Calculated properties

CH2C(a) → CH2(a) + C(a) on the rhodium (111) surface / harmonic transition-state theory on optB88-vdW//rev-vdW-DF2 (remark: the same calculation in rev-vdW-DF2 missed its lab check on barriers) / log10 of the forward rate constant in s⁻¹ (200 °C) -3.6 / log10 of the forward rate constant in s⁻¹ (300 °C) -0.7 / log10 of the forward rate constant in s⁻¹ (400 °C) 1.4 / log10 of the backward rate constant in s⁻¹ (300 °C, per site at unit coverages) 3.4
gaseous InH(NMe3), name: hydrido(trimethylamine)indium / CCSD(T)//ωB97X-D3(BJ) (remark: not checked against measurements) / vertical ionization energy 6.97 eV / adiabatic ionization energy 6.73 eV
2H-WSe2 in P6_3/mmc, Pd_W, best-case growth conditions for incorporation, μ_Pd = -0.55 eV and μ_W = -1.41 eV with the elemental standard states as zero / r2SCAN+rVV10 with HSE06 band edges (remark: not checked against measurements) / formation energy with Fermi level at valence band top (charge +2) 2.83 eV
amorphous InGaZnO4, In atom (with a share of the trapped electrons; neighbours O at 2.08, 2.19, 2.27 and 2.47 Å; nearest metal In at 2.82 Å; 1.87 Å from the defect) at an O vacancy (charge 0; the missing O was bonded to 3 In and 1 Ga; nearest metals In at 1.9 Å, In at 2.0 Å, In at 2.5 Å, Ga at 2.5 Å and Ga at 2.9 Å) / r2SCAN (remark: a learned potential made the glass) / gain of s electrons in the atom's sphere (relative to the same atom without the defect) 0.20
a-In–Ga–Zn–O with cation ratio In:Ga:Zn = 5:1:3, Zn atom (bonded to 4 O; to 5 O without the defect; 2.19 Å from the defect) at an O vacancy holding one H (charge +1; as H on metal; the missing O was bonded to 3 In and 1 Zn; nearest metals In at 2.0 Å, In at 2.2 Å, Zn at 2.2 Å, In at 2.7 Å and In at 3.5 Å) / HSE06 on r2SCAN geometries (remark: such values missed their lab check; a learned potential made the glass) / quadrupole coupling C_Q of ⁶⁷Zn 27.7 MHz
the second transition state in the aqueous cleavage of the Si-H bond of Si(SiH3)3-H (a cluster model of silicon) by NH2O⁻, 3 further explicit waters, etchant at 1 mol/L, associative path; at this point: Si-H breaks and H transfer / B3LYP-D4/C-PCM / Si-H distance (bond to the leaving group) 2.222 Å / magnitude of the imaginary frequency 448 cm-1
wurtzite ZnO in P63mc, Ni on Zn's site, charge +1, 3 unpaired electrons, no free-carrier scattering, 1e20 defects/cm³ / PBEsol (partly with r2SCAN force constants) + T-matrix and Boltzmann transport (remark: the same calculation in r2SCAN missed its lab check on dopants that give free carriers; leaves out scattering by the defect's spin or reorientation) / mean phonon-defect scattering rate from the mass change alone (1.5 THz) 0.011 ns⁻¹ / mean phonon-defect scattering rate from the mass change alone (2 THz) 0.040 ns⁻¹ / mean phonon-defect scattering rate from the mass change alone (3 THz) 0.56 ns⁻¹ / mean phonon-defect scattering rate from the mass change alone (4 THz) 0.93 ns⁻¹
the gas-phase dissociative electron attachment e⁻ + SeH(NEtMe) → SeH + NEtMe⁻ / ωB97M-V//ωB97X-D3(BJ) (remark: not checked against measurements) / thermochemical threshold energy at 0 K 1.38 eV
amorphous SiO2 with 4.1 OH/nm², band of the rock of CH3 bonded to N (the lower in wavenumber of 2 such; 3 modes per cell) at the reacting site after the step O-H* + SiMe3(NMe2) → O-SiMe2(NMe2)* + CH4, simulation cell of 1.5 nm² / PBEsol (remark: not checked against measurements; one small patch, and a learned potential made the glass; the product may have lower forms; rough, from few k-points) / infrared intensity (per cell, summed over both in-plane directions) 170 km/mol
saddle point for the gas-phase AlH(CH3)2 + HCOOH → Al(HCOO)(CH3)2 + H2 protonolysis reaction, reaction path with 2S+1 = 1 / ωB97X-D3(BJ) / Al-H distance (breaking bond) 1.73 Å / Al-H Mayer bond order (breaking bond) 0.53 / H-O distance (breaking bond) 1.20 Å / H-O Mayer bond order (breaking bond) 0.47 / Al-O distance (forming bond) 1.89 Å / Al-O Mayer bond order (forming bond) 0.64
H2 on O-terminated TiN(111), with a full O layer occupying the next N layer's sites, adsorbed without dissociation, 1.08/nm² / vdW-DF2 (remark: not checked against measurements; an idealized termination) / adsorption energy (negative if bound) -0.06 eV
the gas-phase reaction WO(NH2)4 → WO(NH2)3 + NH2 / a collision-limit estimate on PBE0-D3(BJ) (remark: not checked against measurements) / log10 of an upper bound on the high-pressure rate constant in s⁻¹ (200 °C) -11.5 / log10 of an upper bound on the high-pressure rate constant in s⁻¹ (300 °C) -6.1 / log10 of an upper bound on the high-pressure rate constant in s⁻¹ (400 °C) -2.4
La/Ta co-substituted ZrO2 (monoclinic, P21/c) with cation fractions of 12.5% and 12.5%, respectively, zero stress, one Zr24La4Ta4O64 special quasirandom structure (SQS) / HSE06 on r2SCAN+rVV10 geometries (remark: not checked against measurements; the polar phase is strongly distorted) / energy relative to the polar Pca21 phase 3.2 meV per formula unit
P-4m2 phase of Si3Ge with aluminum substituted for 1.04% of its silicon atoms (3.8×10²⁰ dopants per cm³), ordered alloy, periodic array of neutral dopants, site beside 2 Si and 2 Ge, at the undoped r2SCAN lattice, site symmetry mm2, no spin-orbit coupling / TASK on r2SCAN geometries (remark: the same calculation in HSE06 missed its lab check; another form is close in energy, and other methods may prefer it) / optical effective mass along c (undoped host with as many holes in rigid bands) 0.293 m_e / optical effective mass perpendicular to c (undoped host with as many holes in rigid bands) 0.296 m_e
the gas-phase reaction [B(NCO)3]2 → 2 B(NCO)3 / PBE0-D3(BJ) (remark: not checked against measurements; the dimer is a loose pair) / dissociation enthalpy at 298 K 16.3 kJ/mol / reaction entropy at 298 K and 1 bar 161 J/(mol K)
AlN(10-10) surface with each top-layer Al capped by one NH2 and each top-layer N by one H, band of the antisymmetric deformation of CH3 bonded to Si (6 modes per cell) at the reacting site after the step N-H* + SiMe3(NMe2) → N-SiMe3* + HNMe2, simulation cell of 0.9 nm² / r2SCAN+rVV10 (remark: the product may have lower forms) / harmonic wavenumber (intensity-weighted mean) 1445 cm-1 / harmonic wavenumber with D in place of H 1043 cm-1
bare ruthenium(0001), reaction Ru(EtCp)(NC4H4) → C11H12NRu* + H* (by C-H scission; Ru(EtCp)(NC4H4) = (ethylcyclopentadienyl)(pyrrolyl)ruthenium), supercell area of 1.01 nm² / rev-vdW-DF2//r2SCAN+rVV10 (remark: not checked against measurements) / reaction energy (from the separated reactants to the adsorbed products) -3.65 eV
Si0.5Ge0.5(100)-2×1 capped with one F per dimer atom, etch step (*Si)2GeF2 + H(g) → (*Si)GeHF2 + *Si• (H• breaking the Ge-Si back bond, from the Ge side; once the site has reacted with 1 F2), one Ge at the site coordinated before the step to F at 1.72 and 1.77 Å and Si at 2.39 and 2.40 Å, 1.22 nm² simulation cell / RPBE//r2SCAN+rVV10 (remark: not checked against measurements; one random arrangement of the alloy) / reaction energy (from the separated reactants to the product) -1.04 eV
hydroxylated monoclinic ZrO2(-111) surface (4.5 bridging OH/nm²), N atom (in C6H4N3; bonded to 2 N, and to Zr of the surface) of reacted benzotriazole (split into C6H4N3 (on Zr) and H (on O)), coverage 0.75 × 10¹⁴ cm⁻² / r2SCAN on r2SCAN+rVV10 geometries (remark: other products may be lower) / Bader charge of N (ground state) -0.26 e / Bader charge of N (with the core hole, counting its charge) -0.49 e / adsorbate's gain of Bader electrons with the core hole (which overstates the charge transfer) 0.19
L10 PtZn in P4/mmm, monocrystalline with (111) top facet, current flow along [1-10], zero surface specularity / r2SCAN + a Boltzmann size-effect model (remark: not checked against measurements; its bulk resistivity comes from a calculation that missed its lab check) / square-wire resistivity at 295 K (5 nm wide) 30.9 μΩ cm / square-wire resistivity at 295 K (10 nm wide) 17.3 μΩ cm / square-wire resistivity at 295 K (20 nm wide) 10.4 μΩ cm
S-covered Cu(110) at a coverage of 8.4 S atoms/nm², starting from the clean surface, cell area 0.72 nm² / rev-vdW-DF2//r2SCAN+rVV10 (remark: a rebuilt layer, which a real surface needn't reach; r2SCAN+rVV10 missed its lab check on level shifts) / work function 5.37 eV / change in work function from the unmodified surface 0.64 eV
wurtzite GaN with 33.3% Sc on the cation sublattice, the Sc atoms filling neighboring basal planes in turn, Ga32Sc16N48 supercell, zero stress, monodomain / LDA (remark: not checked against measurements) / piezoelectric constant e33 1.03 C/m² / piezoelectric constant e31 -0.40 C/m² / piezoelectric constant e15 -0.39 C/m² / piezoelectric constant e31,f of a clamped film -0.83 C/m²
O vacancy with 2 neighboring O replaced by 2 N, near the a-Al2O3/a-InGaZn4O7 interface, 0.2 Å into the a-Al2O3 from interface 1 / HSE06 (remark: one site in one model; one charge is only metastable; includes a wider rearrangement of the stack; this method missed its lab check) / transition level above valence band of amorphous InGaZn4O7 (0/-1) 3.49 eV
bare C54-TiSi2(001), C atom (bonded to 3 H and In, and to Ti of the surface) of intact adsorbed InMe3, coverage 0.64 per nm² / r2SCAN on r2SCAN+rVV10 geometries (remark: the thin slab distorts; the surface is metastable, as it has a lower form; at best metastable, as a reacted form is lower) / Bader charge of C (ground state) -0.62 e / Bader charge of C (with the core hole, counting its charge) -1.24 e / adsorbate's gain of Bader electrons with the core hole (which overstates the charge transfer) 0.53